Calculated properties

low-temperature monoclinic BaBiO3 [P21/c] by r²SCAN => net magnetic moment 0.0 μB per atom